Simulation summary

compound, system, theory, remark, result
ZnSnO3 glass, "reaction Sn-O + NH3 → Sn-NH2 + H-O of one molecule with one Sn-O bond, at one 2.04 Å bond picked as typical, with the attacked Sn bonded to 6 O, and the leaving O to 2 Sn and 1 Zn at angles of 127° and 128° to the bond", transition-state theory on r2SCAN+rVV10, "not checked against measurements; a learned potential made the glass; other bonds change too; the search is unsure in glasses with a metal; rough, as the saddle's unstable mode wasn't resolved; includes a lasting rearrangement of the glass; a higher saddle may lie on the way; no tunnelling or back reaction", "log10 of the reaction rate per bond in s⁻¹ at 400 °C, in equilibrium with the gas at 1 bar -13.7; log10 of the reaction rate per bond in s⁻¹ at 900 °C, in equilibrium with the gas at 1 bar -5.9"
HfSiO4 glass, "reaction Si-O + CH3OH → Si-OCH3 + H-O of one molecule with one Si-O bond, at one 1.66 Å bond picked as typical, with the attacked Si bonded to 4 O, and the leaving O to 1 Si and 2 Hf at angles of 100° and 101° to the bond", transition-state theory on r2SCAN+rVV10, not checked against measurements; a learned potential made the glass; other bonds change too; may be several orders of magnitude too high; the search is unsure in glasses with a metal; the highest of 2 saddles; a higher saddle may lie on the way; no tunnelling or back reaction, "log10 of the reaction rate per bond in s⁻¹ at 25 °C, in equilibrium with the gas at 1 bar -24.4"
amorphous Y2O3, "reaction Y-O + H2 → Y-H + H-O of one molecule with one Y-O bond, at one 2.32 Å bond picked for a low transition state, with the attacked Y bonded to 6 O, and the leaving O to 3 Y at angles of 96° and 131° to the bond", transition-state theory on r2SCAN+rVV10, not checked against measurements; a learned potential made the glass; other bonds change too; may be several orders of magnitude too high; the search is unsure in glasses with a metal; no tunnelling or back reaction, "log10 of the reaction rate per bond in s⁻¹ at 25 °C, in equilibrium with the gas at 1 bar 1.5"
Zn2SiO4 glass, "reaction Si-O + NH3 → Si-NH2 + H-O of one molecule with one Si-O bond, at one 1.63 Å bond picked for a low transition state, with the attacked Si bonded to 4 O, and the leaving O to 1 Si and 2 Zn at angles of 112° and 141° to the bond", transition-state theory on r2SCAN+rVV10, "not checked against measurements; a learned potential made the glass; other bonds change too; the search is unsure in glasses with a metal; rough, as the saddle's unstable mode wasn't resolved; the attacked bond doesn't fully break; includes a lasting rearrangement of the glass; no tunnelling or back reaction", "log10 of the reaction rate per bond in s⁻¹ at 400 °C, in equilibrium with the gas at 1 bar 0.0; log10 of the reaction rate per bond in s⁻¹ at 900 °C, in equilibrium with the gas at 1 bar 2.2"
low-density amorphous form of SiO2, "reaction Si-O + NH3 → Si-NH2 + H-O of one molecule with one Si-O bond, at one 1.63 Å bond picked as typical, with the attacked Si bonded to 4 O, and the leaving O to 2 Si at an angle of 127° to the bond", transition-state theory on r2SCAN+rVV10, not checked against measurements; the glass is a bond-switching model; other bonds change too; may be several orders of magnitude too high; no tunnelling or back reaction, "log10 of the reaction rate per bond in s⁻¹ at 25 °C, in equilibrium with the gas at 1 bar -27.8"
a-Si:H with 10 at.% H (H12Si108 model), "reaction Si-Si + H2S → Si-SH + H-Si of one molecule with one Si-Si bond, at one 2.39 Å bond picked for a low transition state, with the attacked Si bonded to 4 Si, and the leaving Si to 4 Si at angles of 94°, 120° and 124° to the bond", transition-state theory on r2SCAN+rVV10, not checked against measurements; a learned potential made the glass; other bonds change too; some cells of the glass have a lower form; no tunnelling or back reaction, "log10 of the reaction rate per bond in s⁻¹ at 400 °C, in equilibrium with the gas at 1 bar -0.5; log10 of the reaction rate per bond in s⁻¹ at 900 °C, in equilibrium with the gas at 1 bar 2.2"
Hf2Si2O5N2 glass, "reaction Si-O + HBr → Si-Br + H-O of one molecule with one Si-O bond, at one 1.67 Å bond picked as typical, with the attacked Si bonded to 2 O and 2 N, and the leaving O to 2 Si at an angle of 129° to the bond", transition-state theory on r2SCAN+rVV10, not checked against measurements; a learned potential made the glass; other bonds change too; the search is unsure in glasses with a metal; the highest of 2 saddles; no tunnelling or back reaction, "log10 of the reaction rate per bond in s⁻¹ at 400 °C, in equilibrium with the gas at 1 bar -11.0; log10 of the reaction rate per bond in s⁻¹ at 900 °C, in equilibrium with the gas at 1 bar -4.3"